DFT results

Q: What does r2SCAN-D4//PBE0-D3(BJ) give for the gas-phase reaction Ru(iPr-amd)2 → Ru(iPr-amd) + iPr-amd (iPr-amd: N,N'-diisopropylacetamidinato) (remark: not checked against measurements; a ground state's spin is unsure)?
A: The bond dissociation enthalpy at 298 K is 420.7 kJ/mol.